DFT results

Crystal & Space group & Functional & E$_{form}$ [eV atom⁻¹] \\
\hline
TaSe & Pnma & r2SCAN+rVV10 & -0.6 \\